DFT results

## CaNbN2 in R-3m, No. 166
anisotropic Eliashberg theory in PBEsol results
superconducting critical temperature T_c (anisotropic Migdal–Eliashberg): 19.7 K